Computed values

- Sr3HfTiMnO9 (space group P3m1), on the lattice of Ba3HfTiMnO9: DD-r2SCANH largest atomic spin magnetic moment 2.955 μB
- Fe2Mg2OTe3 (space group P-4m2), spins up-up-down-down: HSE06 largest atomic spin magnetic moment 3.422 μB